First-principles data

[PBE] intermetallic WRu₂Pt [Fm3̄m]: atomic volume = 15.0 Å3/atom
[PBE] zinc-blende InP [F4̄3m], at 2 GPa: electron effective mass m* = 0.06 m0 [experiment: InP (zincblende, F-43m) at ambient pressure: electron mass 0.077 m_e (300 K)]